{"formula": "unsupported 8-cation-layer Hf0.5Zr0.5O2 (-111) slab cleaved from the monoclinic P21/c phase", "case": "alternating Hf and Zr planes, in-plane lattice parameters relaxed, as-cut areas used, clean surfaces", "xc": "r2SCAN+rVV10", "remark": "not checked against measurements", "effective coordination number in cation layer 7 (counted from the face with the higher vacuum level)": 6.8, "effective coordination number in cation layer 8 (counted from the face with the higher vacuum level)": 5.8}